First-principles data

DFT (r2SCAN) gives Al4PtLaGe2 in R-3m an unscreened intraband plasma energy of 3.39 eV, a lowest principal unscreened plasma frequency of 2.34 eV, a position of the lowest plasmon resonance of 15.39 eV, a solar absorptivity of the opaque material of 50 %, a VLT (10 nm film) of 21 % and a width of the energy range where the principal components of Re ε differ in sign of 0.00 eV.